HSE gives ScIn3AlN5 (Imm2) (+3% biaxial strain in the (001) plane, other dimensions held) a calculated band gap of 1.36 eV. r2SCAN+D3(BJ) predicts that C9H5N (P-1) has a lattice parameter a of 3.760 angstrom, a b of 8.778 angstrom, a cell length c of 10.18 angstrom, a theoretical density of 1.300 g/cm^3, an average distance from each atom to its closest neighbor of 1.147 angstrom and a min. H–1NN distance of 1.081 angstrom. GGA-PBEsol gives Co2PtNi3 (P3m1) (-2.4% biaxial strain in the (0001) plane) a near-Fermi-level density of states (DOS, window half-width ≈ 0.2 eV) of 1.171 states/eV per atom, a spin polarization near the Fermi level of -70.85 %, a highest spin magnetic moment among all atomic sites of 1.730 Bohr magnetons, an orbital magnetic moment of the most magnetic element of 0.073 Bohr magnetons, an E_strain of 22.82 meV/atom and an average in-plane stress (σxx + σyy)/2 (tensile > 0) of -13.82 GPa. MEAM (force field) gives Al3Pd7 (C2/m, no. 12) a V/N of 13.8 A^3/atom. v2-sregTM gives KFr3Br4 (Cmmm, no. 65) (+1.5% uniaxial deformation along [010]) a me* of 0.37 mₑ. MACE-MPA-0 (machine-learned potential) predicts that GaCu2AuHf4 (R-3m, no. 166) has a lowest zone-centre optic mode frequency (negative when imaginary) of 48.75 1/cm. PBEsol+SOC gives AgGdOSe (P4/nmm, no. 129) a net spin moment of 1.74 μ_B/atom. SevenNet-0 (machine-learned potential) predicts that Ni5Fe5Co2 (C2/m, no. 12) has a polycrystalline shear modulus in the Voigt-Reuss-Hill approximation of 49.32 GPa, a polycrystalline Young's modulus (Hill) of 132.7 GPa, a Hill-averaged Poisson ratio of 0.346, an aggregate compressional wave velocity VP of 4.957 km/s, a S-wave velocity of the polycrystalline material of 2.408 km/s and a θD from elastic constants of 359.7 K. r²SCAN predicts that AlSc3In2N6 (Pm, no. 6) has a S-wave velocity of the polycrystalline material of 4.744 km/s and a θD from elastic constants of 696.6 K. MACE-MPA-0 (machine-learned potential) predicts that Pu2O2S (P-3m1, no. 164) (+2.4% uniaxial deformation along [0001]) has a lowest zone-centre optic mode frequency (negative when imaginary) of 70.03 1/cm. HSE gives Al2Ni2PtCu (Amm2, no. 38) a lowest zone-centre optic mode frequency (negative when imaginary) of 110.1 1/cm. OFR2 predicts that Fe3CrTe4 (P-43m, no. 215) (remark: doubtful) has a net spin moment of 0.82 μ_B/atom. v2-sregTM gives In4Ga3P5Bi2 (R3m) a near-Fermi-level density of states (DOS, window half-width ≈ 0.4 eV) of 0.352 states/eV per atom. RPA@PBEsol predicts that B2 CoFe (Pm-3m) (remark: doubtful: it includes the strain energy of another functional's geometry) has a formation energy from the elements of -0.13 eV/atom. MS1 gives Ti2TaMo (P4/mmm) (on the lattice of Ti2TaFe) a calculated band gap of 0.00 eV. GGA-PBEsol predicts that Ga4Al2As3Bi3 (P3m1, no. 156) has a lowest zone-centre optic mode frequency (negative when imaginary) of 25.93 1/cm. OFR2 gives Zn2Cu2Pb3P4 (P-3m1, no. 164) (remark: doubtful: it includes the strain energy of another functional's geometry) a formation energy from the elements of -0.10 eV/atom. WC predicts that ordered HgTe0.5S0.5 (P4/mmm, no. 123) has a near-Fermi-level density of states (DOS, window half-width ≈ 0.2 eV) of 0.523 states/eV per atom and an avg. Fermi velocity vF of 6.339 10⁵ m/s. HSE gives KHBr2 (R-3m, no. 166) a compression modulus of 9 GPa. GGA-PBEsol gives TaMnPt2 (I4/mmm) a lattice parameter a of 3.861 angstrom, a cell length c of 7.888 angstrom, a theoretical density of 17.69 g/cm^3 and an average distance from each atom to its closest neighbor of 2.730 angstrom. r²SCAN gives BiAlMg2O6 (R3, no. 146) a V/N of 10.6 A^3/atom. LDA gives Al3CoCu2 (P4/mmm, no. 123) (remark: doubtful: it includes the strain energy of another functional's geometry) a formation energy from the elements of -0.37 eV/atom. rVV10 predicts that CrTe5 (Cmcm, no. 63) has a net spin moment of 0.33 μ_B/atom. optB88-vdW gives VMo3WC5 (Amm2, no. 38) (+2% uniaxial deformation along [001]) a near-Fermi-level density of states (DOS, window half-width ≈ 0.2 eV) of 0.390 states/eV per atom. r²SCAN predicts that scheelite-type WBaO4 ((001) biaxial strain, ε = -1.5%) has a lattice parameter a of 5.568 angstrom, a cell length c of 12.87 angstrom, a theoretical density of 6.414 g/cm^3, an average distance from each atom to its closest neighbor of 1.951 angstrom, a min. W–1NN distance of 1.792 angstrom and a longest W–X distance (X = first-shell neighbor) of 1.792 angstrom. Experiment gives unstrained WBaO4 (tetragonal, I41/a) a = 5.64, c = 12.689 Å and a density of 6.4 g/cm³. MACE-MPA-0+D3(BJ) (machine-learned potential) gives InBiOS2 (P4/nmm, no. 129) a polycrystalline shear modulus in the Voigt-Reuss-Hill approximation of 17.10 GPa, a polycrystalline Young's modulus (Hill) of 47.53 GPa, a C11 of 117.6 GPa, a C12 of 57.79 GPa, a C13 of 44.36 GPa and a C33 of 121.1 GPa. GGA-PBEsol gives CuNiSr2As2 (P-6m2, no. 187) a calculated band gap of 0.00 eV. HSE12 gives Cu4In3Bi (Cm) a near-Fermi-level density of states (DOS, window half-width ≈ 0.4 eV) of 0.270 states/eV per atom. vdW-DF-cx gives Au2TeS (Cmc21) (remark: doubtful: it includes the strain energy of another functional's geometry) a formation energy from the elements of 0.08 eV/atom. r²SCAN gives ScKTe2 (P6_3/mmc, no. 194) a calculated minimum direct band gap of 1.668 eV. WC gives Ni2MgTe3 (P6_322, no. 182) ((0001) biaxial strain, ε = -0.8%) a calculated band gap of 0.00 eV. r²SCAN gives RhTa4 (I4/m, no. 87) ((001) biaxial strain, ε = +3%) a near-Fermi-level density of states (DOS, window half-width ≈ 0.2 eV) of 0.840 states/eV per atom, an E_strain of 26.25 meV/atom and an average in-plane stress (σxx + σyy)/2 (tensile > 0) of 6.856 GPa.